SrAg2SiS4 (space group I222), vacancy on the Si sublattice | HSE06 | transition level ε(0/2−) measured from the VBM: 0.42 eV | transition level ε(0/2−) measured down from the CBM: 1.29 eV | transition level ε(2−/4−) measured from the VBM: 1.11 eV | transition level ε(2−/4−) measured down from the CBM: 0.59 eV